Q: What does HSE give for MnRu₄Ge₃ [I4/mmm]?
A: The volume is 13.4 Å³ per atom.

Task: estimate the r²SCAN result for Fe2PdAlC [P4/mmm].
Answer: density of states within about 0.2 eV of the Fermi level 0.494 states/eV per atom, spin polarisation near the Fermi level -35.65 % and largest spin moment on one atom 2.243 μB

Q: What does SevenNet-0+D3(BJ) (machine-learned potential) give for C₂₈H₂₆Pb₂ [P1̄] (remark: without LO-TO splitting)?
A: The top optical phonon is 3267 cm⁻¹.

Q: What does GGA-PBEsol give for MoIr₈ [I4/mmm]?
A: The bulk modulus is 376 GPa.

Task: estimate the MACE-MPA-0 (machine-learned potential) result for BaTa2O6 [C2/m].
Answer: lowest optical phonon at the zone centre (negative if imaginary) 76.12 cm⁻¹

Task: estimate the HSE06+D3(BJ) result for C6H8As2 [P21/c] (at 2 GPa).
Answer: calculated smallest direct gap 1.602 eV and hole mass (harmonic mean over directions) 0.415 m_e

Task: estimate the GGA-PBEsol result for TaMnIr2 [Pmmm] (+1.5% biaxial strain in the (001) plane, other dimensions held) (remark: not the ground state).
Answer: density of states within about 0.4 eV of the Fermi level 0.832 states/eV per atom, largest spin moment on one atom 2.162 μB, energy relative to the unstrained cell 12.99 meV/atom and mean in-plane stress, positive in tension 9.501 GPa

Task: estimate the r²SCAN result for In5N3As2 [R3m].
Answer: density 6.315 g/cm³, mean distance to the nearest neighbour 2.286 Å, lattice constant a 3.810 Å, lattice constant c 48.07 Å and mean distance from the As site to its 4 nearest neighbours 2.554 Å

Q: What does GGA-PBEsol give for Rb4MoS4 [P-43m] (+3.6% shear strain between [110] and [001]) (remark: doubtful: the gap is so narrow that the bands may be inverted)?
A: The mean electron mass is 0.93 electron masses.

Task: estimate the GGA-PBEsol result for ordered Sr₀.₂₅Ca₀.₇₅O [Pm3̄m].
Answer: shear modulus (Hill average) 72.94 GPa, Young's modulus (Hill average) 178.8 GPa, elastic constant C11 214.2 GPa, elastic constant C12 56.10 GPa and elastic constant C44 69.13 GPa

Q: What does rev-vdW-DF2 give for Zn₂CrS₄ [Aem2]?
A: The energy of formation is -0.50 eV per atom.

Q: What does r²SCAN give for Sr2Mo2CP2 [C2/m] (+2% biaxial strain in the (100) plane)?
A: The lattice constant a is 11.54 Å, the lattice constant b is 3.988 Å, the lattice constant c is 7.458 Å, the density is 5.074 g/cm³, the mean distance to the nearest neighbour is 2.355 Å and the shortest distance from Sr to its first shell of neighbours is 2.871 Å.